Calculated properties

We ran r2SCAN on rhombohedral PuWN₃ (space group R3c) and found that its shortest W–N distance is 1.90 Å and its shortest Pu–N distance is 2.46 Å.